DFT results

## Co5Al4P2 (space group P-3m1)
DFT-r2SCAN results
mean atomic volume: 11.8 Å3/atom

## orthorhombic CdCoS₂ (space group Pna2₁, orthorhombic)
r2SCAN+rVV10 results
G-modulus: 23 GPa
Young's modulus: 62 GPa

## OsTeS (space group Pbca)
r2SCAN+rVV10 results
magnetic moment per atom: 0.00 μ_B/atom

## LaLuTeO$_6$ (space group No. 19)
DFT-HSE06 results
calculated E$_{gap}$: 5.14 eV

## Na$_3$Be$_2$ZnP$_3$ (space group No. 189), (10$\bar{1}$2) surface
DFT-r2SCAN results
surface energy γ: 0.72 J m-2

## Cs$_2$CaSiO$_4$ (space group No. 29), (101) surface
DFT-r2SCAN results
remark: may be polar
surface energy γ: 0.67 J m-2

## Ru2ZrGe (space group Fm-3m)
DFT-HSE06 results
calculated E$_{gap}$: 0.65 eV

## Zn2Sc3In5Sn2O18 (space group P3)
DFT-r2SCAN results
electronic part of the relative permittivity (ε$_{el}$): 4.32
frequency of the lowest-lying optic mode at the zone centre: 73 cm-1
frequency of the highest optical mode at the Γ point (LO–TO splitting included): 686 cm-1